DFT results

near-interface O interstitial in the o-HfO2(100)/a-SiO2 stack, depth of 1.2 Å in amorphous SiO2 from interface 1, 2 O neighbor(s) in charge state +2, 1 Hf and 1 Si neighbor(s) in charge state -2 by r2SCAN meta-GGA (remark: one site in one model; one charge is only metastable; includes a wider rearrangement of the stack; the defect moves or rebonds away from this site; its depth differs with its charge; the same calculation in HSE06 missed its lab check) -> CTL (+2/+1) relative to the o-HfO2 VBM -0.23 eV